Simulation summary

- monoclinic HfO2 (P2_1/c), complex formed by a Nb substitutional on Hf and the F interstitial (Nb_Hf–F_i), charge 0, atom: Nb with 7 O at 1.90 to 2.26 Å, part of the defect: r2SCAN QTAIM atomic charge of Nb in the ground state 2.81 e
- Mn in place of Ni at the NiAl(110)/Ta(110) (bcc) coincidence interface, A = 0.70 nm² per solute, coincidence lattice of 2:3 surface meshes, azimuthal rotation 0°, Ta strained by 0.1% and 0.1%: PBEsol (remark: the same calculation in r2SCAN missed its lab check; an idealized interface, with no sites tried inside the Ta; the conductor would break within itself first) Δ(2γ_int) per solute atom in the Rice-Wang model, solute on the NiAl fracture surface (negative = embrittling) 0.39 eV
- amorphous InGaZnO4 with 6.9 OH per nm², band of the skeletal bend at Si bonded to four O (mixed with the skeletal bend at O bonded to C and Si; the lower in wavenumber of 2 such; 5 modes per cell) at the reacting site after the step O-H* + Si(OEt)4 → O-Si(OEt)3* + EtOH, 1.2 nm² cell: r²SCAN+rVV10 (remark: such values missed their lab check in r2SCAN+rVV10; one small patch, and a learned potential made the glass; the product may have lower forms; less sure, as it couples to atoms that were held) intensity-weighted mean harmonic frequency 392 cm^-1, harmonic frequency with H replaced by D 365 cm^-1
- H-terminated Si0.5Ge0.5(100)-(2×1) (one H per dimer atom), surface Si atom (bonded to H, Si and Ge, and to S of the adsorbate; 0.1 Å above the adsorbate-free surface's top heavy atom) beside adsorbed atomic S, coverage = 0.82/nm2: HSE06 ΔSCF on r²SCAN+rVV10 geometries (remark: its lab check passed, but had no case like this; one random arrangement of the alloy; a bond of the surface opens) BE(Si 2p3/2) relative to E_vac of the surface prior to adsorption (single-line experimental calibration) 104.70 eV, Si 2p3/2 BE shift from the substrate signal 0.70 eV
- β-Si3N4(0001) with 6.0 NH2 and 6.0 NH per nm², reaction N-Si(SiCl3)(NH2)2* + NH3 → N-Si(NH2)3* + SiHCl3 (co-reactant's ligand exchange; following N-H* + Si2Cl6 → N-Si(SiCl3)Cl2* + HCl and then N-Si(SiCl3)Cl2* + NH3 → N-Si(SiCl3)Cl(NH2)* + HCl and then N-Si(SiCl3)Cl(NH2)* + NH3 → N-Si(SiCl3)(NH2)2* + HCl; the grafted Si is bonded to one NH of the surface; SiCl3 = trichlorosilyl), 1.50 nm² cell: RPBE//r²SCAN+rVV10 (remark: not checked against measurements) E_ads before reaction (negative = bound) -0.07 eV, E(separated products) − E(separated reactants) -0.51 eV, reaction energy ΔE from non-interacting reactants to adsorbed products, desorption not included -0.11 eV, desorption energy of the gas-phase product -0.40 eV
- H interstitial in 3:1:2 (In:Sn:Zn) amorphous In-Sn-Zn oxide, average over samples: HSE06 + transition-state theory with r²SCAN prefactors (remark: a learned potential made the glass; the activation energy is too high, to judge by measurements on In-Ga-Zn oxides) log10 of the effective defect diffusivity in cm²/s at 100 °C, Fermi level at the conduction band minimum, including trapping at charge -1 -16.7, log10 of the effective defect diffusivity in cm²/s at 200 °C, Fermi level at the conduction band minimum, including trapping at charge -1 -13.6, log10 of the effective defect diffusivity in cm²/s at 300 °C, Fermi level at the conduction band minimum, including trapping at charge -1 -11.6, log10 of the effective defect diffusivity in cm²/s at 400 °C, Fermi level at the conduction band minimum, including trapping at charge -1 -10.1
- GaP, complex formed by a Cd substitutional on Ga and a Mg substitutional on Ga (Cd_Ga–Mg_Ga), charge -1, spin 1/2, about Cs symmetry, nucleus: Cd with 4 P at 2.48 to 2.52 Å, part of the defect, 2.52 Å from the atom with the most spin: DD-PBE0 on HSE06 geometries spin-up minus spin-down electron count in the atom's Voronoi cell 0.040 electrons
- atomic Al adsorbed on Al/Cu-terminated θ-CuAl2(101): rev-vdW-DF2 net adsorbate charge (Bader partitioning of the electron density) 0.23 e, Δφ on adsorption at 1.41 nm² per adsorbate -0.10 eV, top harmonic vibrational frequency of the adsorbed species 235 cm^-1
- tausonite (TiSrO3), Se substitutional on O (Se_O): DD-RSH-CAM (remark: a further charge may be stable) most positive stable charge state 4 e, lowest thermodynamically stable charge state 0.00 e
- the gas-phase protolysis ZrCl4 + (CH3)2NNH2 → Zr(CH3N(CH3)NH)Cl3 + HCl: ωB97X-D3(BJ) Zr-N bond length in the first product (bond formed by the reaction) 1.99 Å, Mayer bond order of the new Zr-N bond in the first product 1.28, Hirshfeld charge of Zr in the first product 0.60 e, newly formed H–Cl bond distance in product 2 1.28 Å, MBO of the newly formed H–Cl bond in product 2 0.99
- individual Ti atom on the (100) surface of Ni: transition-state theory on RPBE (remark: the same calculation in r2SCAN+rVV10 missed its lab check on barriers; the prefactor is assumed, and may be tenfold off) rate constant kex(25 °C) per path for exchange with a surface atom 0.00044 s⁻¹, rate constant kex(100 °C) per path for exchange with a surface atom 0.67 s⁻¹, rate constant kex(250 °C) per path for exchange with a surface atom 2800 s⁻¹, rate constant kex(400 °C) per path for exchange with a surface atom 290000 s⁻¹
- Zn-Ti co-doped h-BN-like Al0.67Sc0.33N (8.33% Zn, 8.33% Ti of cation sites), constrained to be planar, stress-free, Al24Sc16Ti4Zn4N48 SQS supercell, one configuration: r²SCAN+rVV10 mean atomic charge of Al from Bader analysis 2.51 e, mean atomic charge of Sc from Bader analysis 1.88 e, mean atomic charge of Ti from Bader analysis 2.06 e, mean atomic charge of Zn from Bader analysis 1.12 e, mean atomic charge of N from Bader analysis -2.15 e